{"compound": "Y2HfSi", "space_group": "I4/mmm", "method": "r2SCAN", "maximum on-site magnetic moment [μ_B]": 0.18, "magnetic polarization J [T]": 0.00, "absolute value of the spin polarization at E_F [%]": 0.00, "ferromagnetic stabilization energy relative to the lowest competing magnetic order [meV per magnetic atom]": -8}